A surface Zn atom (bonded to 3 O, and to Br of the adsorbate; level with the adsorbate-free surface's top heavy atom; Zn-O 1.94 to 2.08 Å, Zn-adsorbate Br 2.43 Å) beside reacted HBr (split into Br (on Zn) and H (on O)) on clean wurtzite ZnO(10-10) (coverage 0.75 per nm²) was studied in r²SCAN ΔSCF on r²SCAN+rVV10 geometries (remark: its lab check passed, but had no case like this; its calibration, in a metal, may not carry over; other products may be lower), where its Zn 2p3/2 binding energy (referenced to the vacuum level of the adsorbate-free surface, calibrated to one measured line) equals 1026.99 eV.